Relaxed structures from a DFT study of Pd at the coincidence interface of Mo(110) with Ru(0001)

They can include metastable forms and reference structures, such as a clean host or a free molecule. Learned potentials proposed many of the starting structures, and made any amorphous part.

A periodic cell (Mo89PdRu64), relaxed in r2SCAN with the first 31 atoms held:
154
Lattice="-5.4571 -7.7175 0 11.8238 -2.5725 0 -0.0549 -0.0776 21.9907" pbc="T T T"
Ru -0.762 -8.306 18.39
Ru -5.352 -7.652 18.4
Ru 6.519 -7.525 18.443
Ru 1.784 -7.045 18.424
Ru 4.373 -6.079 18.427
Ru -0.421 -5.485 18.424
Ru 6.842 -4.699 18.4
Ru 9.372 -3.754 18.443
Ru 4.514 -3.25 18.439
Ru -0.374 -2.723 18.427
Ru 2.247 -1.646 18.439
Ru 4.053 -8.742 18.524
Ru -2.884 -6.584 18.488
Ru 9.046 -6.485 18.524
Ru 7.026 -2.016 18.488
Ru 2.083 -4.283 18.559
Mo -3.232 -7.916 20.695
Mo 2.267 -7.928 20.73
Mo 4.991 -7.882 20.741
Mo 7.729 -7.918 20.704
Mo -0.415 -7.815 20.73
Mo 1.317 -5.367 20.724
Mo 6.768 -5.431 20.709
Mo -1.415 -5.324 20.73
Mo 4.039 -5.251 20.724
Mo 9.545 -5.314 20.741
Mo 0.518 -2.761 20.724
Mo 5.887 -2.788 20.695
Mo 11.262 -2.821 20.709
Mo 3.181 -2.73 20.727
Mo 8.598 -2.744 20.704
Mo 1.411 -9.12 0.948
Mo 6.863 -9.126 0.949
Mo -2.229 -6.545 0.948
Mo 4.135 -9.125 0.957
Mo 8.679 -6.55 0.955
Mo 0.508 -6.539 0.979
Mo 3.226 -6.539 0.964
Mo 5.954 -6.549 0.963
Mo -0.402 -3.971 0.963
Mo 2.325 -3.966 0.968
Mo 5.053 -3.97 0.951
Mo 7.769 -3.98 0.951
Mo 10.501 -3.977 0.962
Mo 1.412 -1.393 0.951
Mo 4.147 -1.389 0.951
Mo -3.12 -7.834 3.179
Mo -0.39 -7.83 3.183
Mo 2.335 -7.833 3.182
Mo 5.06 -7.831 3.18
Mo 7.789 -7.836 3.174
Mo -1.303 -5.259 3.178
Mo 1.429 -5.259 3.186
Mo 4.154 -5.256 3.187
Mo 6.877 -5.262 3.172
Mo 9.61 -5.26 3.181
Mo 0.521 -2.686 3.18
Mo 3.249 -2.684 3.18
Mo 5.972 -2.686 3.183
Mo 8.695 -2.688 3.178
Mo 11.425 -2.692 3.173
Mo 1.449 -9.125 5.42
Mo 4.163 -9.117 5.402
Mo 6.901 -9.112 5.387
Mo 8.709 -6.552 5.386
Mo -2.197 -6.548 5.405
Mo 0.534 -6.547 5.41
Mo 3.261 -6.542 5.416
Mo 5.984 -6.547 5.412
Mo -0.371 -3.975 5.408
Mo 2.348 -3.967 5.425
Mo 5.081 -3.975 5.41
Mo 7.802 -3.971 5.407
Mo 10.535 -3.977 5.398
Mo 1.444 -1.405 5.402
Mo 4.174 -1.401 5.415
Mo -3.093 -7.834 7.634
Mo -0.366 -7.827 7.615
Mo 2.373 -7.835 7.642
Mo 5.09 -7.839 7.633
Mo 7.828 -7.833 7.625
Mo 1.457 -5.254 7.636
Mo 4.189 -5.263 7.645
Mo 6.918 -5.267 7.641
Mo 9.617 -5.299 7.574
Mo -1.278 -5.25 7.633
Mo 3.282 -2.686 7.64
Mo 6.006 -2.692 7.648
Mo 11.478 -2.655 7.57
Mo 0.531 -2.671 7.654
Mo 8.757 -2.708 7.652
Pd 10.561 -3.971 9.65
Mo 6.891 -9.191 9.833
Mo 6.061 -6.659 9.85
Mo 0.523 -6.594 9.83
Mo 1.485 -9.17 9.862
Mo 4.17 -9.058 9.903
Mo -2.25 -6.535 9.858
Mo 3.291 -6.479 9.888
Mo 8.805 -6.474 9.87
Mo -0.278 -3.994 9.887
Mo 2.362 -3.991 9.878
Mo 5.072 -4.007 9.881
Mo 7.798 -3.964 9.874
Mo 1.553 -1.438 9.89
Mo 4.264 -1.324 9.86
Ru 8.057 -7.749 12.008
Ru 5.646 -8.861 12.144
Ru 0.794 -8.304 12.145
Ru -3.932 -7.831 12.108
Ru -1.315 -6.814 12.14
Ru 1.124 -5.586 12.061
Ru 3.618 -4.568 12.142
Ru 6.14 -3.357 12.114
Ru 1.219 -2.891 12.108
Ru 8.578 -2.33 12.071
Ru 3.331 -7.346 12.183
Ru 5.796 -6.002 12.177
Ru 8.352 -4.994 12.166
Ru -1.255 -4.066 12.162
Ru 10.89 -3.857 12.204
Ru 3.705 -1.908 12.152
Ru 6.344 -10.273 14.231
Ru -0.759 -8.261 14.233
Ru 6.543 -7.537 14.24
Ru 1.762 -7.063 14.24
Ru -2.964 -6.582 14.235
Ru -0.476 -5.475 14.236
Ru 9.3 -3.713 14.248
Ru -0.298 -2.754 14.241
Ru 2.183 -1.618 14.245
Ru 4.051 -8.73 14.287
Ru 9.022 -6.471 14.28
Ru 4.263 -5.996 14.263
Ru 6.802 -4.801 14.258
Ru 2.024 -4.323 14.263
Ru 4.521 -3.263 14.25
Ru 7.018 -2.058 14.254
Ru 5.641 -8.84 16.335
Ru 0.856 -8.357 16.333
Ru -3.85 -7.878 16.297
Ru 8.127 -7.754 16.317
Ru -1.376 -6.78 16.329
Ru 5.899 -6.092 16.341
Ru 1.129 -5.603 16.296
Ru 8.408 -5.012 16.34
Ru 3.609 -4.554 16.339
Ru -1.191 -4.064 16.341
Ru 10.909 -3.841 16.342
Ru 6.102 -3.337 16.301
Ru 1.291 -2.915 16.331
Ru 8.599 -2.296 16.322
Ru 3.791 -1.837 16.307
Ru 3.354 -7.283 16.353

A periodic cell (Mo89PdRu64), relaxed in r2SCAN with the first 31 atoms held:
154
Lattice="-5.4571 -7.7175 0 11.8238 -2.5725 0 -0.0549 -0.0776 21.9907" pbc="T T T"
Ru -0.762 -8.306 18.39
Ru -5.352 -7.652 18.4
Ru 6.519 -7.525 18.443
Ru 1.784 -7.045 18.424
Ru 4.373 -6.079 18.427
Ru -0.421 -5.485 18.424
Ru 6.842 -4.699 18.4
Ru 9.372 -3.754 18.443
Ru 4.514 -3.25 18.439
Ru -0.374 -2.723 18.427
Ru 2.247 -1.646 18.439
Ru 4.053 -8.742 18.524
Ru -2.884 -6.584 18.488
Ru 9.046 -6.485 18.524
Ru 7.026 -2.016 18.488
Ru 2.083 -4.283 18.559
Mo -3.232 -7.916 20.695
Mo 2.267 -7.928 20.73
Mo 4.991 -7.882 20.741
Mo 7.729 -7.918 20.704
Mo -0.415 -7.815 20.73
Mo 1.317 -5.367 20.724
Mo 6.768 -5.431 20.709
Mo -1.415 -5.324 20.73
Mo 4.039 -5.251 20.724
Mo 9.545 -5.314 20.741
Mo 0.518 -2.761 20.724
Mo 5.887 -2.788 20.695
Mo 11.262 -2.821 20.709
Mo 3.181 -2.73 20.727
Mo 8.598 -2.744 20.704
Mo 1.393 -9.119 0.949
Mo -2.249 -6.544 0.949
Mo 4.118 -9.125 0.957
Mo 6.845 -9.126 0.953
Mo 5.939 -6.551 0.965
Mo 0.488 -6.538 0.98
Mo 3.208 -6.537 0.965
Mo 8.662 -6.549 0.957
Mo -0.419 -3.972 0.964
Mo 2.305 -3.965 0.969
Mo 5.036 -3.971 0.952
Mo 7.752 -3.98 0.952
Mo 10.483 -3.976 0.965
Mo 1.392 -1.392 0.953
Mo 4.127 -1.391 0.95
Mo -3.155 -7.832 3.181
Mo -0.425 -7.826 3.18
Mo 2.305 -7.832 3.18
Mo 5.026 -7.832 3.185
Mo 7.756 -7.834 3.179
Mo -1.34 -5.256 3.181
Mo 1.393 -5.257 3.191
Mo 4.123 -5.255 3.183
Mo 6.847 -5.263 3.179
Mo 9.578 -5.262 3.185
Mo 0.485 -2.683 3.184
Mo 3.214 -2.681 3.179
Mo 5.939 -2.685 3.182
Mo 8.666 -2.69 3.179
Mo 11.392 -2.689 3.179
Mo 1.395 -9.12 5.406
Mo 4.111 -9.111 5.418
Mo 6.849 -9.12 5.405
Mo 8.676 -6.552 5.418
Mo -2.248 -6.543 5.408
Mo 0.482 -6.545 5.408
Mo 3.207 -6.541 5.419
Mo 5.937 -6.547 5.409
Mo -0.422 -3.973 5.418
Mo 2.307 -3.965 5.41
Mo 5.029 -3.972 5.413
Mo 7.756 -3.974 5.405
Mo 10.486 -3.975 5.41
Mo 1.391 -1.4 5.412
Mo 4.115 -1.405 5.397
Mo -0.438 -7.854 7.57
Mo -3.152 -7.826 7.645
Mo 5.026 -7.832 7.62
Mo 7.76 -7.836 7.624
Mo 4.124 -5.253 7.646
Mo 6.845 -5.264 7.628
Mo 9.578 -5.264 7.619
Mo 1.409 -5.228 7.636
Mo 0.488 -2.681 7.647
Mo 5.943 -2.679 7.644
Mo 8.661 -2.685 7.625
Mo 11.392 -2.692 7.63
Mo 2.28 -7.807 7.667
Mo -1.31 -5.27 7.668
Mo 3.222 -2.668 7.654
Mo 6.824 -9.146 9.843
Pd 0.413 -6.64 9.795
Mo 7.739 -4.005 9.841
Mo 4.223 -1.249 9.847
Mo 1.452 -9.228 9.896
Mo 4.126 -9.071 9.862
Mo 5.967 -6.641 9.857
Mo -2.374 -6.527 9.891
Mo 3.259 -6.474 9.852
Mo 8.707 -6.521 9.863
Mo 2.306 -3.968 9.881
Mo 5.009 -3.968 9.887
Mo 10.386 -3.979 9.856
Mo -0.377 -3.903 9.855
Mo 1.401 -1.418 9.888
Ru 8.082 -7.756 12.033
Ru 8.633 -2.357 12.033
Ru 0.827 -8.306 12.134
Ru -3.88 -7.84 12.115
Ru -1.293 -6.807 12.133
Ru 1.163 -5.586 12.12
Ru 3.634 -4.594 12.134
Ru 6.174 -3.373 12.114
Ru 1.274 -2.924 12.132
Ru 3.751 -1.92 12.136
Ru 5.666 -8.875 12.161
Ru 3.372 -7.338 12.157
Ru 5.86 -5.996 12.186
Ru 8.381 -5.008 12.159
Ru -1.23 -4.086 12.155
Ru -0.792 -1.293 12.184
Ru -0.732 -8.264 14.217
Ru 6.562 -7.545 14.245
Ru 1.797 -7.074 14.232
Ru -2.936 -6.587 14.236
Ru -0.453 -5.482 14.232
Ru 9.339 -3.72 14.244
Ru 4.543 -3.273 14.246
Ru 7.041 -2.066 14.237
Ru 2.214 -1.626 14.245
Ru 6.38 -10.265 14.262
Ru 4.065 -8.74 14.278
Ru 9.044 -6.471 14.278
Ru 4.298 -6.001 14.258
Ru 6.836 -4.799 14.262
Ru 2.044 -4.339 14.251
Ru -0.274 -2.768 14.258
Ru 5.647 -8.839 16.342
Ru 0.868 -8.362 16.328
Ru -3.827 -7.883 16.301
Ru 8.141 -7.756 16.32
Ru 3.369 -7.288 16.346
Ru -1.359 -6.787 16.327
Ru 5.915 -6.091 16.343
Ru 1.144 -5.61 16.298
Ru 8.424 -5.015 16.342
Ru 3.624 -4.559 16.332
Ru -1.181 -4.071 16.346
Ru 10.922 -3.844 16.343
Ru 6.115 -3.338 16.3
Ru 1.309 -2.922 16.332
Ru 8.612 -2.302 16.32
Ru 3.808 -1.841 16.305

A periodic cell (Mo89PdRu64), relaxed in r2SCAN with the first 31 atoms held:
154
Lattice="-5.4571 -7.7175 0 11.8238 -2.5725 0 -0.0549 -0.0776 21.9907" pbc="T T T"
Ru -0.762 -8.306 18.39
Ru -5.352 -7.652 18.4
Ru 6.519 -7.525 18.443
Ru 1.784 -7.045 18.424
Ru 4.373 -6.079 18.427
Ru -0.421 -5.485 18.424
Ru 6.842 -4.699 18.4
Ru 9.372 -3.754 18.443
Ru 4.514 -3.25 18.439
Ru -0.374 -2.723 18.427
Ru 2.247 -1.646 18.439
Ru 4.053 -8.742 18.524
Ru -2.884 -6.584 18.488
Ru 9.046 -6.485 18.524
Ru 7.026 -2.016 18.488
Ru 2.083 -4.283 18.559
Mo -3.232 -7.916 20.695
Mo 2.267 -7.928 20.73
Mo 4.991 -7.882 20.741
Mo 7.729 -7.918 20.704
Mo -0.415 -7.815 20.73
Mo 1.317 -5.367 20.724
Mo 6.768 -5.431 20.709
Mo -1.415 -5.324 20.73
Mo 4.039 -5.251 20.724
Mo 9.545 -5.314 20.741
Mo 0.518 -2.761 20.724
Mo 5.887 -2.788 20.695
Mo 11.262 -2.821 20.709
Mo 3.181 -2.73 20.727
Mo 8.598 -2.744 20.704
Mo 1.384 -9.135 0.947
Mo -2.259 -6.559 0.946
Mo 4.118 -1.405 0.949
Mo 4.108 -9.141 0.956
Mo 6.835 -9.142 0.952
Mo 0.479 -6.553 0.976
Mo 3.201 -6.555 0.964
Mo 5.927 -6.568 0.962
Mo 8.652 -6.565 0.956
Mo -0.43 -3.985 0.964
Mo 2.296 -3.981 0.967
Mo 5.025 -3.985 0.952
Mo 7.742 -3.996 0.952
Mo 10.472 -3.993 0.962
Mo 1.384 -1.408 0.952
Mo -3.177 -7.862 3.181
Mo -0.446 -7.86 3.177
Mo 2.286 -7.866 3.177
Mo 5.01 -7.864 3.186
Mo 7.736 -7.865 3.179
Mo -1.362 -5.287 3.177
Mo 1.373 -5.288 3.183
Mo 4.105 -5.289 3.18
Mo 6.828 -5.294 3.175
Mo 9.557 -5.291 3.186
Mo 0.462 -2.713 3.18
Mo 3.195 -2.712 3.182
Mo 5.921 -2.718 3.181
Mo 8.646 -2.72 3.179
Mo 11.372 -2.72 3.174
Mo 1.365 -9.167 5.405
Mo 4.09 -9.165 5.406
Mo 6.825 -9.172 5.42
Mo -2.281 -6.589 5.403
Mo 0.458 -6.583 5.386
Mo 3.183 -6.589 5.412
Mo 5.909 -6.597 5.412
Mo 8.636 -6.591 5.406
Mo -0.455 -4.016 5.412
Mo 2.268 -4.022 5.394
Mo 5.009 -4.022 5.405
Mo 7.719 -4.015 5.419
Mo 10.453 -4.021 5.411
Mo 1.357 -1.439 5.406
Mo 4.092 -1.444 5.405
Mo -0.445 -7.855 7.571
Mo 2.259 -7.896 7.637
Mo 4.98 -7.891 7.623
Mo 7.728 -7.902 7.636
Mo -1.379 -5.324 7.637
Mo 1.349 -5.325 7.627
Mo 4.078 -5.317 7.64
Mo 6.81 -5.328 7.635
Mo 9.541 -5.328 7.622
Mo 3.149 -2.782 7.587
Mo 0.446 -2.748 7.641
Mo 8.619 -2.743 7.637
Mo 11.347 -2.749 7.637
Mo -3.176 -7.915 7.656
Mo 5.874 -2.735 7.656
Pd 4.086 -1.452 9.656
Mo 6.8 -9.208 9.846
Mo 0.375 -6.707 9.831
Mo 7.693 -4.054 9.846
Mo 4.091 -9.132 9.871
Mo 5.905 -6.717 9.859
Mo -2.388 -6.602 9.908
Mo 3.128 -6.553 9.863
Mo 8.665 -6.578 9.867
Mo -0.405 -4.059 9.862
Mo 5.002 -4.111 9.881
Mo 10.343 -4.071 9.863
Mo 2.27 -4.02 9.876
Mo 6.851 -1.555 9.905
Mo 1.272 -1.474 9.881
Ru 1.167 -5.578 12.012
Ru 0.834 -8.267 12.149
Ru -3.842 -7.851 12.106
Ru 8.092 -7.748 12.053
Ru -1.257 -6.784 12.149
Ru 3.659 -4.548 12.12
Ru 6.149 -3.338 12.104
Ru 1.303 -2.885 12.119
Ru 8.635 -2.344 12.056
Ru 5.665 -8.846 12.163
Ru 3.435 -7.313 12.167
Ru 5.886 -5.972 12.18
Ru 8.408 -4.999 12.163
Ru -1.228 -4.014 12.163
Ru 3.828 -1.81 12.193
Ru -0.78 -1.256 12.183
Ru -0.711 -8.234 14.242
Ru 1.82 -7.056 14.227
Ru -0.446 -5.453 14.228
Ru 4.539 -3.242 14.233
Ru 2.243 -1.619 14.231
Ru 6.392 -10.246 14.261
Ru 4.073 -8.727 14.286
Ru 6.571 -7.531 14.251
Ru -2.936 -6.569 14.25
Ru 9.052 -6.46 14.284
Ru 4.311 -5.973 14.258
Ru 6.847 -4.78 14.259
Ru 2.05 -4.328 14.257
Ru 9.346 -3.706 14.251
Ru -0.254 -2.745 14.258
Ru 7.056 -2.059 14.251
Ru 5.653 -8.831 16.344
Ru 0.882 -8.349 16.328
Ru -3.822 -7.881 16.299
Ru 8.146 -7.745 16.326
Ru -1.353 -6.769 16.327
Ru 5.92 -6.078 16.336
Ru 1.148 -5.604 16.291
Ru 8.427 -5.006 16.344
Ru 3.629 -4.544 16.33
Ru 6.115 -3.332 16.298
Ru 1.319 -2.911 16.33
Ru 8.62 -2.292 16.328
Ru 3.815 -1.831 16.313
Ru -0.892 -1.262 16.336
Ru 3.374 -7.275 16.351
Ru -1.171 -4.061 16.351

A periodic cell (Mo89PdRu64), relaxed in r2SCAN with the first 31 atoms held:
154
Lattice="-5.4571 -7.7175 0 11.8238 -2.5725 0 -0.0549 -0.0776 21.9907" pbc="T T T"
Ru -0.762 -8.306 18.39
Ru -5.352 -7.652 18.4
Ru 6.519 -7.525 18.443
Ru 1.784 -7.045 18.424
Ru 4.373 -6.079 18.427
Ru -0.421 -5.485 18.424
Ru 6.842 -4.699 18.4
Ru 9.372 -3.754 18.443
Ru 4.514 -3.25 18.439
Ru -0.374 -2.723 18.427
Ru 2.247 -1.646 18.439
Ru 4.053 -8.742 18.524
Ru -2.884 -6.584 18.488
Ru 9.046 -6.485 18.524
Ru 7.026 -2.016 18.488
Ru 2.083 -4.283 18.559
Mo -3.232 -7.916 20.695
Mo 2.267 -7.928 20.73
Mo 4.991 -7.882 20.741
Mo 7.729 -7.918 20.704
Mo -0.415 -7.815 20.73
Mo 1.317 -5.367 20.724
Mo 6.768 -5.431 20.709
Mo -1.415 -5.324 20.73
Mo 4.039 -5.251 20.724
Mo 9.545 -5.314 20.741
Mo 0.518 -2.761 20.724
Mo 5.887 -2.788 20.695
Mo 11.262 -2.821 20.709
Mo 3.181 -2.73 20.727
Mo 8.598 -2.744 20.704
Mo 1.393 -9.116 0.948
Mo -2.251 -6.54 0.946
Mo 4.114 -9.121 0.957
Mo 6.844 -9.124 0.951
Mo 0.489 -6.537 0.979
Mo 3.207 -6.534 0.964
Mo 5.936 -6.547 0.965
Mo 8.658 -6.545 0.957
Mo -0.421 -3.97 0.962
Mo 2.304 -3.961 0.97
Mo 5.034 -3.966 0.951
Mo 7.748 -3.976 0.952
Mo 10.481 -3.974 0.964
Mo 1.392 -1.39 0.952
Mo 4.126 -1.386 0.952
Mo -3.158 -7.828 3.184
Mo -0.428 -7.822 3.176
Mo 2.3 -7.827 3.186
Mo 5.023 -7.827 3.182
Mo 7.751 -7.829 3.178
Mo -1.343 -5.251 3.177
Mo 1.393 -5.251 3.185
Mo 6.84 -5.255 3.178
Mo 9.572 -5.255 3.178
Mo 4.121 -5.25 3.183
Mo 0.482 -2.676 3.184
Mo 3.213 -2.677 3.18
Mo 5.932 -2.679 3.184
Mo 8.66 -2.683 3.179
Mo 11.388 -2.683 3.172
Mo 1.385 -9.109 5.407
Mo 4.121 -9.115 5.413
Mo 6.842 -9.113 5.405
Mo -2.248 -6.532 5.393
Mo 0.477 -6.535 5.412
Mo 3.207 -6.533 5.413
Mo 5.929 -6.537 5.409
Mo 8.661 -6.537 5.404
Mo -0.436 -3.972 5.392
Mo 2.303 -3.962 5.415
Mo 5.016 -3.958 5.423
Mo 7.747 -3.963 5.405
Mo 10.477 -3.964 5.407
Mo 1.384 -1.391 5.402
Mo 4.115 -1.389 5.421
Mo -3.139 -7.796 7.619
Mo -0.432 -7.813 7.621
Mo 2.298 -7.815 7.634
Mo 5.022 -7.826 7.619
Mo 7.752 -7.829 7.625
Mo 6.841 -5.259 7.629
Mo -1.343 -5.237 7.639
Mo 1.393 -5.231 7.635
Mo 4.113 -5.242 7.65
Mo 9.566 -5.249 7.618
Mo 0.451 -2.7 7.593
Mo 5.927 -2.673 7.647
Mo 8.652 -2.674 7.627
Mo 11.401 -2.694 7.652
Mo 3.183 -2.646 7.675
Mo 6.833 -9.098 9.84
Mo 0.443 -6.545 9.829
Mo 7.711 -3.979 9.842
Pd 1.344 -1.443 9.765
Mo 1.418 -9.154 9.868
Mo 4.134 -9.067 9.859
Mo 5.953 -6.632 9.857
Mo -2.308 -6.533 9.852
Mo 3.209 -6.486 9.872
Mo 8.7 -6.515 9.859
Mo 2.31 -3.999 9.925
Mo 4.99 -3.964 9.882
Mo 10.317 -3.97 9.873
Mo -0.358 -3.88 9.855
Mo 4.206 -1.28 9.867
Ru 8.081 -7.765 12.03
Ru 8.632 -2.366 12.024
Ru 5.67 -8.885 12.149
Ru 0.82 -8.296 12.143
Ru -3.87 -7.866 12.127
Ru -1.297 -6.828 12.142
Ru 1.167 -5.613 12.053
Ru 3.654 -4.586 12.14
Ru -1.245 -4.09 12.149
Ru 6.178 -3.373 12.112
Ru 1.297 -2.879 12.125
Ru 3.391 -7.355 12.167
Ru 5.862 -6.001 12.193
Ru 8.383 -5.016 12.158
Ru 3.775 -1.92 12.174
Ru -0.82 -1.303 12.203
Ru -0.725 -8.266 14.237
Ru 6.561 -7.547 14.241
Ru 1.803 -7.073 14.232
Ru -2.943 -6.593 14.222
Ru -0.448 -5.488 14.221
Ru 9.341 -3.724 14.242
Ru -0.259 -2.784 14.245
Ru 7.047 -2.069 14.241
Ru 4.073 -8.747 14.286
Ru -5.438 -7.694 14.254
Ru 9.047 -6.479 14.278
Ru 4.297 -6.003 14.263
Ru 6.841 -4.801 14.262
Ru 2.045 -4.333 14.258
Ru 4.551 -3.279 14.257
Ru 2.216 -1.629 14.252
Ru 5.651 -8.843 16.338
Ru 0.876 -8.362 16.331
Ru -3.828 -7.882 16.302
Ru 8.143 -7.761 16.314
Ru -1.358 -6.784 16.324
Ru 5.917 -6.091 16.343
Ru 1.144 -5.611 16.294
Ru 8.427 -5.019 16.341
Ru 3.625 -4.562 16.337
Ru -1.176 -4.075 16.346
Ru 6.123 -3.341 16.305
Ru 1.309 -2.922 16.336
Ru 8.616 -2.305 16.32
Ru 3.813 -1.842 16.306
Ru -0.898 -1.279 16.334
Ru 3.368 -7.29 16.352

A periodic cell (Mo89PdRu64), relaxed in r2SCAN with the first 31 atoms held:
154
Lattice="-5.4571 -7.7175 0 11.8238 -2.5725 0 -0.0549 -0.0776 21.9907" pbc="T T T"
Ru -0.762 -8.306 18.39
Ru -5.352 -7.652 18.4
Ru 6.519 -7.525 18.443
Ru 1.784 -7.045 18.424
Ru 4.373 -6.079 18.427
Ru -0.421 -5.485 18.424
Ru 6.842 -4.699 18.4
Ru 9.372 -3.754 18.443
Ru 4.514 -3.25 18.439
Ru -0.374 -2.723 18.427
Ru 2.247 -1.646 18.439
Ru 4.053 -8.742 18.524
Ru -2.884 -6.584 18.488
Ru 9.046 -6.485 18.524
Ru 7.026 -2.016 18.488
Ru 2.083 -4.283 18.559
Mo -3.232 -7.916 20.695
Mo 2.267 -7.928 20.73
Mo 4.991 -7.882 20.741
Mo 7.729 -7.918 20.704
Mo -0.415 -7.815 20.73
Mo 1.317 -5.367 20.724
Mo 6.768 -5.431 20.709
Mo -1.415 -5.324 20.73
Mo 4.039 -5.251 20.724
Mo 9.545 -5.314 20.741
Mo 0.518 -2.761 20.724
Mo 5.887 -2.788 20.695
Mo 11.262 -2.821 20.709
Mo 3.181 -2.73 20.727
Mo 8.598 -2.744 20.704
Mo 1.402 -9.108 0.949
Mo -2.241 -6.532 0.949
Mo 4.126 -9.114 0.958
Mo 6.855 -9.117 0.951
Mo 0.499 -6.527 0.98
Mo 3.217 -6.527 0.964
Mo 5.949 -6.541 0.965
Mo 8.671 -6.538 0.956
Mo -0.408 -3.962 0.965
Mo 2.315 -3.954 0.969
Mo 5.043 -3.959 0.952
Mo 7.759 -3.967 0.952
Mo 10.491 -3.967 0.964
Mo 1.403 -1.382 0.954
Mo 4.137 -1.378 0.951
Mo -3.136 -7.814 3.185
Mo -0.411 -7.807 3.181
Mo 2.319 -7.811 3.183
Mo 5.043 -7.811 3.182
Mo 7.774 -7.817 3.184
Mo -1.321 -5.237 3.18
Mo 1.411 -5.237 3.191
Mo 4.14 -5.236 3.183
Mo 6.863 -5.242 3.174
Mo 9.596 -5.24 3.181
Mo 0.504 -2.664 3.181
Mo 3.231 -2.662 3.183
Mo 5.952 -2.664 3.186
Mo 8.68 -2.669 3.176
Mo 11.413 -2.668 3.178
Mo 1.411 -9.086 5.404
Mo 4.144 -9.086 5.403
Mo 6.872 -9.092 5.404
Mo -2.222 -6.519 5.415
Mo 0.505 -6.514 5.411
Mo 3.241 -6.514 5.423
Mo 5.962 -6.516 5.412
Mo 8.696 -6.514 5.395
Mo 10.504 -3.954 5.393
Mo -0.398 -3.942 5.416
Mo 2.33 -3.94 5.416
Mo 5.055 -3.943 5.411
Mo 7.777 -3.942 5.406
Mo 1.418 -1.371 5.414
Mo 4.14 -1.364 5.43
Mo -0.396 -7.791 7.621
Mo 2.334 -7.79 7.632
Mo 5.079 -7.806 7.636
Mo 7.812 -7.765 7.602
Mo -1.307 -5.211 7.64
Mo 1.422 -5.211 7.64
Mo 4.155 -5.222 7.643
Mo 6.885 -5.225 7.632
Mo 9.614 -5.214 7.624
Mo 5.972 -2.652 7.647
Mo 11.408 -2.671 7.598
Mo 0.518 -2.644 7.643
Mo 3.247 -2.644 7.649
Mo 8.689 -2.639 7.617
Mo -3.15 -7.778 7.67
Pd 6.903 -9.156 9.792
Mo 6.006 -6.58 9.835
Mo 0.496 -6.545 9.838
Mo 7.809 -3.932 9.835
Mo 10.477 -3.855 9.836
Mo 1.441 -9.127 9.877
Mo 4.112 -9.012 9.864
Mo -2.222 -6.493 9.874
Mo 8.747 -6.472 9.863
Mo 3.27 -6.448 9.867
Mo 2.34 -3.959 9.895
Mo 5.048 -3.957 9.889
Mo -0.347 -3.875 9.875
Mo 1.448 -1.45 9.917
Mo 4.198 -1.263 9.851
Ru 8.086 -7.765 12.037
Ru 8.633 -2.367 12.03
Ru 5.64 -8.889 12.137
Ru -3.898 -7.848 12.103
Ru -1.304 -6.834 12.145
Ru 1.15 -5.592 12.051
Ru 3.633 -4.593 12.144
Ru 6.175 -3.368 12.101
Ru 1.268 -2.935 12.148
Ru 3.734 -1.934 12.146
Ru 0.801 -8.326 12.157
Ru 3.357 -7.358 12.169
Ru 5.829 -6.028 12.163
Ru 8.361 -5.009 12.155
Ru -1.247 -4.112 12.159
Ru -0.83 -1.346 12.207
Ru 6.371 -10.273 14.24
Ru -0.744 -8.281 14.237
Ru 6.547 -7.562 14.235
Ru 1.784 -7.076 14.236
Ru -2.948 -6.6 14.242
Ru -0.454 -5.495 14.237
Ru 6.821 -4.813 14.249
Ru 9.324 -3.733 14.242
Ru 7.042 -2.074 14.244
Ru 2.204 -1.628 14.243
Ru 4.07 -8.75 14.263
Ru 9.03 -6.484 14.264
Ru 4.284 -6.008 14.262
Ru 2.046 -4.34 14.276
Ru 4.541 -3.281 14.252
Ru -0.279 -2.794 14.267
Ru 5.645 -8.848 16.337
Ru 0.867 -8.368 16.332
Ru -3.839 -7.887 16.301
Ru 8.135 -7.758 16.314
Ru 3.365 -7.297 16.349
Ru -1.366 -6.79 16.327
Ru 5.908 -6.1 16.333
Ru 1.14 -5.616 16.3
Ru 8.416 -5.024 16.34
Ru 3.623 -4.564 16.343
Ru -1.192 -4.08 16.349
Ru 10.916 -3.851 16.335
Ru 6.117 -3.345 16.302
Ru 1.303 -2.925 16.341
Ru 8.613 -2.304 16.316
Ru 3.802 -1.847 16.306
